First-principles data

RbKThCl6 (P-31c); r²SCAN+rVV10; mean Bader charge (Rb): 0.89 e; mean Bader charge (K): 0.87 e; mean Bader charge (Th): 2.63 e; mean Bader charge (Cl): -0.73 e
Tl2SeO3 (C2/m); r²SCAN+rVV10; mean Bader charge (Tl): 0.75 e; mean Bader charge (Se): 1.97 e; mean Bader charge (O): -1.15 e
P2Se (Pm); r²SCAN+rVV10; mean Bader charge (P): 0.12 e; mean Bader charge (Se): -0.24 e
CaY15O24 (C2); r²SCAN; mean Bader charge (Ca): 1.57 e; mean Bader charge (Y): 2.21 e; mean Bader charge (O): -1.45 e
Sc5Ru6Sb (Immm); r²SCAN; mean Bader charge (Sc): 1.50 e; mean Bader charge (Ru): -1.27 e; mean Bader charge (Sb): 0.08 e
CsTlThCl6 (P-31c); r²SCAN+rVV10; mean Bader charge (Cs): 0.89 e; mean Bader charge (Tl): 0.80 e; mean Bader charge (Th): 2.61 e; mean Bader charge (Cl): -0.72 e
Mg2Rh2B (Cmmm); r²SCAN; mean Bader charge (Mg): 1.58 e; mean Bader charge (Rh): -1.45 e; mean Bader charge (B): -0.25 e
K3PmSm2O6 (C2/m); r²SCAN; mean Bader charge (K): 0.81 e; mean Bader charge (Pm): 2.10 e; mean Bader charge (Sm): 2.10 e; mean Bader charge (O): -1.45 e
Ba8AgBi5 (I-4); r²SCAN+rVV10; mean Bader charge (Ba): 1.23 e; mean Bader charge (Ag): -0.89 e; mean Bader charge (Bi): -1.79 e
CaRu2Zn3 (P6/mmm); r²SCAN; mean Bader charge (Ca): 1.38 e; mean Bader charge (Ru): -0.72 e; mean Bader charge (Zn): 0.02 e
Ca3Pd (Pnma); r²SCAN; mean Bader charge (Ca): 1.04 e; mean Bader charge (Pd): -3.11 e
Ba2Pd4In3Ga (P-4m2); r²SCAN; mean Bader charge (Ba): 1.28 e; mean Bader charge (Pd): -0.88 e; mean Bader charge (In): 0.27 e; mean Bader charge (Ga): 0.13 e
La5Ir3 (P4/ncc); r²SCAN; mean Bader charge (La): 1.22 e; mean Bader charge (Ir): -2.04 e
KCaUBr6 (P-31c); r²SCAN+U; mean Bader charge (K): 0.87 e; mean Bader charge (Ca): 1.57 e; mean Bader charge (U): 2.03 e; mean Bader charge (Br): -0.75 e
SrYb2(PO4)2·2H2O (C2/m); r²SCAN; mean Bader charge (Sr): 1.70 e; mean Bader charge (Yb): 1.68 e; mean Bader charge (H): 0.62 e; mean Bader charge (P): 3.86 e; mean Bader charge (O): -1.53 e
GaPuF6 (Fm-3m); r²SCAN+U; mean Bader charge (Ga): 2.24 e; mean Bader charge (Pu): 2.39 e; mean Bader charge (F): -0.77 e
Li4Lu2O5 (Cmmm); r²SCAN; mean Bader charge (Li): 0.90 e; mean Bader charge (Lu): 2.13 e; mean Bader charge (O): -1.57 e
C10H10Br2Cl4CuN2 (P-1); r²SCAN+rVV10; mean Bader charge (N): -1.36 e; mean Bader charge (H): 0.22 e; mean Bader charge (Cu): 0.97 e; mean Bader charge (C): 0.21 e; mean Bader charge (Br): 0.00 e; mean Bader charge (Cl): -0.65 e
Fe2(TeO3)3 (Pnma); r²SCAN+U; mean Bader charge (Fe): 1.97 e; mean Bader charge (Te): 2.40 e; mean Bader charge (O): -1.24 e
FrNaS (P4/nmm); r²SCAN+rVV10; mean Bader charge (Fr): 0.74 e; mean Bader charge (Na): 0.82 e; mean Bader charge (S): -1.56 e
Sc3Ru5Si2 (P4/mbm); r²SCAN; mean Bader charge (Sc): 1.58 e; mean Bader charge (Ru): -1.25 e; mean Bader charge (Si): 0.75 e
Ca2Au2Bi (P4/mbm); r²SCAN+rVV10; mean Bader charge (Ca): 1.41 e; mean Bader charge (Au): -1.14 e; mean Bader charge (Bi): -0.54 e
Pa2PN5 (C2/c); r²SCAN; mean Bader charge (Pa): 2.72 e; mean Bader charge (P): 3.57 e; mean Bader charge (N): -1.80 e
SnH2F2 (P21); r²SCAN+rVV10; mean Bader charge (Sn): 1.59 e; mean Bader charge (H): -0.01 e; mean Bader charge (F): -0.79 e